First-principles data

PbMn2I6 (C2/m, No. 12) / HSE06+D3 / mean interlayer distance 7.133 Å
(010) orthorhombic-II HfO2 surface, 9.9 Å film / HISS+SOC (remark: doubtful: it includes the strain energy of another functional's geometry) / surface energy 1.48 J m-2
(010) SrSnS2 surface (P21/m, No. 11), 10.4 Å film / HSE06 / IP 4.07 eV
Zn2Sn2As2PSb (P1) / HSE06 / calculated band gap 0.69 eV
ordered Ta0.75Nb0.25NiPt (Pmm2, No. 25) / MS-PBEl / electronic DOS in a window of about ±0.4 eV centered on the Fermi energy 0.639 states/eV per atom
Ba2SrCaTe4 (P2/m) / MN15 / calculated largest gap near EF 3.312 eV / calculated HOMO-LUMO energy gap ΔEHL 3.312 eV
Y6AsN2S2 (C2/m), Ti substituting for Y (site 1 of 2), 1 in 24 / r2SCAN+D3(BJ)-ATM (remark: doubtful: it includes the strain energy of another functional's geometry) / substitution energy 1.72 eV
Mn3Al2B2 (Cmmm, No. 65) / HSE06 (remark: doubtful: it includes the strain energy of another functional's geometry) / E_form 0.13 eV/atom
V2CdCl6 (C2/m), sheet, 2 layers / rVV10 (remark: not the ground state) / largest local spin magnetic moment μ_spin 2.570 μ_B
PtIn2, (101) slab, about 11 Å thick, with Ga for the outermost In / r2SCAN (remark: doubtful) / electronic DOS in a window of about ±0.2 eV centered on the Fermi energy 0.457 states/eV per atom
rock-salt PbSe (Fm-3m, No. 225), platinum substituting for lead (Pt_{Pb}), 12.5% Pt / vdW-DF3-opt2 / calculated HOMO-LUMO energy gap ΔEHL 0.000 eV
NbAu2 (P6/mmm, No. 191) / mBEEF / electronic DOS in a window of about ±0.4 eV centered on the Fermi energy 0.342 states/eV per atom
Li3Tl (Fm-3m, No. 225), tin substituting for thallium (Sn_{Tl}), 1 in 8 / r2SCAN+SOC (remark: doubtful: it includes the strain energy of another functional's geometry) / substitution energy -0.60 eV
Rh2ZnGe (P4/mmm, No. 123) / SevenNet-l3i5 (machine-learned potential) / mean atomic volume 14.0 Å³/atom
ordered Cd0.75Zn0.25S0.25Te0.75 (Amm2, No. 38), neutral antisite tellurium on the sulfur sublattice (Te_{S}), 32-atom cell / LDA / calculated HOMO-LUMO energy gap ΔEHL 0.059 eV
TaCoNi2 (I-4m2, No. 119) / SevenNet-l3i5 (machine-learned potential) / elastic modulus C44 85.21 GPa / Poisson's ratio from the Hill-averaged bulk and shear moduli 0.380 / longitudinal sound velocity vl (polycrystalline) 4.850 km s⁻¹ / polycrystalline shear wave velocity 2.137 km s⁻¹ / θD from elastic constants 310.2 K
CaMgY2Au4 (R-3m) / HSE06 / electronic DOS in a window of about ±0.4 eV centered on the Fermi energy 0.443 states/eV per atom
LaCu2P2, (10-11) film, about 12 Å thick (on the ordered crystal's own axes), with Hf for the outermost La / r2SCAN / electronic DOS in a window of about ±0.2 eV centered on the Fermi energy 0.448 states/eV per atom
Y2Pt5Cu5 (Pmmm, No. 47), neutral platinum vacancy (V_{Pt}) (next to 4 Cu, 5 Pt and 3 Y), 24-atom cell / HSE06 / electronic DOS in a window of about ±0.4 eV centered on the Fermi energy 0.275 states/eV per atom
RuAgO4 (C2/c, No. 15) / PBEsol+DMFT / largest screened d-shell local moment in the paramagnetic phase 0.257 μ_B / highest instantaneous on-site magnetic moment of the d electrons 1.677 μ_B
(110) PdAgZn2 surface (Fm-3m, No. 225), 4.3 Å film / TM / WF 4.26 eV
V12AlSn3 (Fm-3) / SevenNet-l3i5 (machine-learned potential) / B0 156 GPa
MgZn6S3Te4 (Cm, No. 8), phosphorus substituting for tellurium (P_{Te}) (site 3 of 4), 1 in 12 / PBEsol (remark: doubtful) / substitution energy 0.90 eV
ScTl5S4 (C2/m, No. 12) / rVV10 / mean atomic volume 28.2 Å³/atom